Calculated properties

HSE06 (partly with r2SCAN force constants) + T-matrix and Boltzmann transport gives Sc on Ga's site in zinc-blende GaAs (space group F-43m) (neutral) (remark: the same calculation in r2SCAN missed its lab check; from a small supercell, whose images affect the defect strongly) a threshold defect concentration (lowering the lattice thermal conductivity at 300 K by 10%) of 1e+19 cm⁻³ and a threshold defect concentration (lowering the lattice thermal conductivity at 300 K by 50%) of 1.8e+20 cm⁻³.
PBEsol (partly with r2SCAN force constants) + T-matrix and Boltzmann transport gives F$_{\mathrm{O}}$ in bixbyite In$_{2}$O$_{3}$ (space group Ia$\bar{3}$) (+1 charge state, excluding phonon scattering by free carriers) (remark: the same calculation in r2SCAN missed its lab check on dopants that give free carriers; the defect's scattering is probably a little low; the change in the bonds probably reaches beyond the atoms calculated) a threshold defect concentration (lowering the lattice thermal conductivity at 300 K by 10%) of 4.4e+20 cm⁻³.
PBEsol (partly with r2SCAN force constants) + T-matrix and Boltzmann transport predicts that In$_{\mathrm{Ga}}$ in wurtzite GaN (space group P6$_{3}$mc) (neutral defect, directionally averaged) (remark: the same calculation in r2SCAN missed its lab check) has a threshold defect concentration (lowering the lattice thermal conductivity at 300 K by 10%) of 1.3e+19 cm⁻³ and a threshold defect concentration (lowering the lattice thermal conductivity at 300 K by 50%) of 2.1e+20 cm⁻³.
r2SCAN + T-matrix and Boltzmann transport gives As$_{\mathrm{Ga}}$ in Ga1 In1 O4 Zn1 (space group R3m) (ordered cell, q = +2, no phonon-electron scattering, isotropic average) (remark: this method missed its lab check on dopants that give free carriers; the defect's scattering is probably a little low; the real, disordered material conducts heat much less well) a threshold defect concentration (lowering the lattice thermal conductivity at 300 K by 10%) of 1e+20 cm⁻³.
HSE06 (partly with r2SCAN force constants) + T-matrix and Boltzmann transport gives Sn$_{\mathrm{As}}$ in cubic InAs (space group F$\bar{4}$3m) (-1 charge state, excluding phonon scattering by free carriers) (remark: the same calculation in r2SCAN missed its lab check on dopants that give free carriers; the defect's scattering is probably a little low) a threshold defect concentration (lowering the lattice thermal conductivity at 300 K by 10%) of 1.7e+19 cm⁻³ and a threshold defect concentration (lowering the lattice thermal conductivity at 300 K by 50%) of 4.3e+20 cm⁻³.
HSE06 (partly with r2SCAN force constants) + T-matrix and Boltzmann transport predicts that Fe$_{\mathrm{i}}$ in diamond (C) (charge state +1, 1 unpaired electron, free-carrier scattering neglected) (remark: the same calculation in r2SCAN missed its lab check on dopants that give free carriers; leaves out scattering by the defect's spin or reorientation; from a small supercell, whose images affect the defect strongly) has a threshold defect concentration (lowering the lattice thermal conductivity at 300 K by 10%) of 7.3e+17 cm⁻³ and a threshold defect concentration (lowering the lattice thermal conductivity at 300 K by 50%) of 9.4e+18 cm⁻³.
PBEsol (partly with r2SCAN force constants) + T-matrix and Boltzmann transport gives Be$_{\mathrm{Hf}}$ in baddeleyite-type HfO$_{2}$ (q = -2, Be relaxed off-site to a vacancy–interstitial-like geometry, no electron–phonon scattering, isotropic average) (remark: the same calculation in r2SCAN missed its lab check on dopants that give free carriers; the defect's scattering is probably a little low; the host's anharmonic force constants fit less well than usual) a threshold defect concentration (lowering the lattice thermal conductivity at 300 K by 10%) of 2.9e+19 cm⁻³ and a threshold defect concentration (lowering the lattice thermal conductivity at 300 K by 50%) of 4e+20 cm⁻³.
PBEsol (partly with r2SCAN force constants) + T-matrix and Boltzmann transport gives H$_{\mathrm{i}}$ in Mg1 O1 (space group Fm$\bar{3}$m) (-1 charge state, excluding phonon scattering by free carriers) (remark: the same calculation in r2SCAN missed its lab check on dopants that give free carriers; the defect's scattering is probably a little low) a threshold defect concentration (lowering the lattice thermal conductivity at 300 K by 10%) of 3e+19 cm⁻³ and a threshold defect concentration (lowering the lattice thermal conductivity at 300 K by 50%) of 4.3e+20 cm⁻³.
r2SCAN + T-matrix and Boltzmann transport predicts that S on O's site in β-Ga2O3 (space group C2/m) (threefold (two octahedral Ga neighbors) O site, neutral, averaged over directions) (remark: this method missed its lab check) has a threshold defect concentration (lowering the lattice thermal conductivity at 300 K by 10%) of 1.5e+20 cm⁻³.
HSE06 (partly with r2SCAN force constants) + T-matrix and Boltzmann transport gives H$_{\mathrm{i}}$ in α-Al$_{2}$O$_{3}$ (+1 charge state, excluding phonon scattering by free carriers, isotropic average) (remark: the same calculation in r2SCAN missed its lab check on dopants that give free carriers; the defect's scattering is probably a little low) a threshold defect concentration (lowering the lattice thermal conductivity at 300 K by 10%) of 1.4e+20 cm⁻³.
HSE06 (partly with r2SCAN force constants) + T-matrix and Boltzmann transport predicts that Sb$_{\mathrm{Be}}$ in wurtzite BeO (+1 charge state, excluding phonon scattering by free carriers, isotropic average) (remark: the same calculation in r2SCAN missed its lab check on dopants that give free carriers; the defect's scattering is probably a little low) has a threshold defect concentration (lowering the lattice thermal conductivity at 300 K by 10%) of 3.5e+18 cm⁻³ and a threshold defect concentration (lowering the lattice thermal conductivity at 300 K by 50%) of 4e+19 cm⁻³.
PBEsol (partly with r2SCAN force constants) + T-matrix and Boltzmann transport gives Sc$_{\mathrm{C}}$ in 3C-SiC (space group F$\bar{4}$3m) (q = +1, off-site relaxation to a geometry resembling Sc_i + neighboring vacancy, w/o free-carrier scattering) (remark: the same calculation in r2SCAN missed its lab check on dopants that give free carriers; the defect's scattering is probably a little low; may not be converged in the phonon mesh; from a small supercell, whose images affect the defect strongly) a threshold defect concentration (lowering the lattice thermal conductivity at 300 K by 10%) of 2.3e+18 cm⁻³ and a threshold defect concentration (lowering the lattice thermal conductivity at 300 K by 50%) of 3.8e+19 cm⁻³.
r2SCAN + T-matrix and Boltzmann transport predicts that P on Zn's site in wurtzite ZnO (space group P63mc) (charge +3, no free-carrier scattering, averaged over directions) (remark: this method missed its lab check on dopants that give free carriers; the defect's scattering is probably a little low) has a threshold defect concentration (lowering the lattice thermal conductivity at 300 K by 10%) of 5.5e+18 cm⁻³ and a threshold defect concentration (lowering the lattice thermal conductivity at 300 K by 50%) of 8.9e+19 cm⁻³.
r2SCAN + T-matrix and Boltzmann transport gives zinc substituting for boron in zinc-blende boron monoarsenide (q = -1, without phonon-carrier scattering) (remark: this method missed its lab check on dopants that give free carriers) a threshold defect concentration (lowering the lattice thermal conductivity at 300 K by 10%) of 4.9e+17 cm⁻³ and a threshold defect concentration (lowering the lattice thermal conductivity at 300 K by 50%) of 5.5e+18 cm⁻³.
r2SCAN + T-matrix and Boltzmann transport predicts that Na$_{\mathrm{Sn}}$ in rutile SnO$_{2}$ (space group P4$_{2}$/mnm) (-3 charge state, excluding phonon scattering by free carriers, isotropic average) (remark: this method missed its lab check on dopants that give free carriers; the defect's scattering is probably a little low; the change in the bonds probably reaches beyond the atoms calculated) has a threshold defect concentration (lowering the lattice thermal conductivity at 300 K by 10%) of 2.1e+19 cm⁻³ and a threshold defect concentration (lowering the lattice thermal conductivity at 300 K by 50%) of 3.1e+20 cm⁻³.
PBEsol (partly with r2SCAN force constants) + T-matrix and Boltzmann transport gives Ta on Si's site in diamond cubic Si (space group Fd-3m) (charge -1, 2 unpaired electrons, no free-carrier scattering) (remark: the same calculation in r2SCAN missed its lab check on dopants that give free carriers; leaves out scattering by the defect's spin or reorientation; from a small supercell, whose images affect the defect strongly) a threshold defect concentration (lowering the lattice thermal conductivity at 300 K by 10%) of 1.2e+18 cm⁻³ and a threshold defect concentration (lowering the lattice thermal conductivity at 300 K by 50%) of 3.5e+19 cm⁻³.
HSE06 (partly with r2SCAN force constants) + T-matrix and Boltzmann transport predicts that As$_{\mathrm{Al}}$ in wurtzite AlN (space group P6$_{3}$mc) (neutral defect, directionally averaged) (remark: the same calculation in r2SCAN missed its lab check) has a threshold defect concentration (lowering the lattice thermal conductivity at 300 K by 10%) of 2.3e+18 cm⁻³ and a threshold defect concentration (lowering the lattice thermal conductivity at 300 K by 50%) of 4.1e+19 cm⁻³.
HSE06 (partly with r2SCAN force constants) + T-matrix and Boltzmann transport gives As$_{\mathrm{In}}$ in wurtzite InN (space group P6$_{3}$mc) (+2 charge state, excluding phonon scattering by free carriers, isotropic average) (remark: the same calculation in r2SCAN missed its lab check on dopants that give free carriers; the defect's scattering is probably a little low) a threshold defect concentration (lowering the lattice thermal conductivity at 300 K by 10%) of 5.6e+18 cm⁻³ and a threshold defect concentration (lowering the lattice thermal conductivity at 300 K by 50%) of 1.2e+20 cm⁻³.
r2SCAN + T-matrix and Boltzmann transport gives Nb$_{\mathrm{Ge}}$ in zinc blende Ge$_{0.5}$Si$_{0.5}$ (ordered cell, defect charge -1, 2S = 2, no phonon scattering by free carriers) (remark: this method missed its lab check on dopants that give free carriers; leaves out scattering by the defect's spin or reorientation; the real, disordered material conducts heat much less well) a threshold defect concentration (lowering the lattice thermal conductivity at 300 K by 10%) of 3.2e+18 cm⁻³ and a threshold defect concentration (lowering the lattice thermal conductivity at 300 K by 50%) of 5e+19 cm⁻³.
r2SCAN + T-matrix and Boltzmann transport predicts that Hf$_{\mathrm{B}}$ in cubic BN (+1 charge state, excluding phonon scattering by free carriers) (remark: this method missed its lab check on dopants that give free carriers; the defect's scattering is probably a little low) has a threshold defect concentration (lowering the lattice thermal conductivity at 300 K by 10%) of 2.5e+18 cm⁻³ and a threshold defect concentration (lowering the lattice thermal conductivity at 300 K by 50%) of 3.7e+19 cm⁻³.
HSE06 (partly with r2SCAN force constants) + T-matrix and Boltzmann transport predicts that B$_{\mathrm{i}}$ in cubic InP (space group F$\bar{4}$3m) (+1 charge state, excluding phonon scattering by free carriers) (remark: the same calculation in r2SCAN missed its lab check on dopants that give free carriers; the defect's scattering is probably a little low) has a threshold defect concentration (lowering the lattice thermal conductivity at 300 K by 10%) of 7.8e+17 cm⁻³ and a threshold defect concentration (lowering the lattice thermal conductivity at 300 K by 50%) of 2e+19 cm⁻³.
PBEsol (partly with r2SCAN force constants) + T-matrix and Boltzmann transport predicts that Nb$_{\mathrm{Si}}$ in β-Si$_{3}$N$_{4}$ (+1 charge state, excluding phonon scattering by free carriers, isotropic average) (remark: the same calculation in r2SCAN missed its lab check on dopants that give free carriers; the defect's scattering is probably a little low; may not be converged in the phonon mesh; this method makes the pure crystal's conductivity far too high; a defect's relative effect may be much too large) has a threshold defect concentration (lowering the lattice thermal conductivity at 300 K by 10%) of 3.5e+18 cm⁻³ and a threshold defect concentration (lowering the lattice thermal conductivity at 300 K by 50%) of 5.4e+19 cm⁻³.
r2SCAN + T-matrix and Boltzmann transport gives the Ge vacancy in rutile GeO$_{2}$ (space group P4$_{2}$/mnm) (-4 charge state, excluding phonon scattering by free carriers, isotropic average) (remark: this method missed its lab check on dopants that give free carriers; the defect's scattering is probably a little low; the change in the bonds probably reaches beyond the atoms calculated; a lower structure may have been missed; this charge state may not be the stable one) a threshold defect concentration (lowering the lattice thermal conductivity at 300 K by 10%) of 1.6e+19 cm⁻³ and a threshold defect concentration (lowering the lattice thermal conductivity at 300 K by 50%) of 2.3e+20 cm⁻³.
r2SCAN + T-matrix and Boltzmann transport predicts that Cr$_{\mathrm{Ge}}$ in alpha-Ge (q = -1, 3 unpaired spins, without phonon-carrier scattering) (remark: this method missed its lab check on dopants that give free carriers; leaves out scattering by the defect's spin or reorientation) has a threshold defect concentration (lowering the lattice thermal conductivity at 300 K by 10%) of 1.4e+18 cm⁻³ and a threshold defect concentration (lowering the lattice thermal conductivity at 300 K by 50%) of 4.4e+19 cm⁻³.
r2SCAN + T-matrix and Boltzmann transport gives Cl$_{\mathrm{P}}$ in zinc blende GaP (space group F$\bar{4}$3m) (+2 charge state, excluding phonon scattering by free carriers) (remark: this method missed its lab check on dopants that give free carriers; the defect's scattering is probably a little low) a threshold defect concentration (lowering the lattice thermal conductivity at 300 K by 10%) of 1.7e+18 cm⁻³ and a threshold defect concentration (lowering the lattice thermal conductivity at 300 K by 50%) of 3.4e+19 cm⁻³.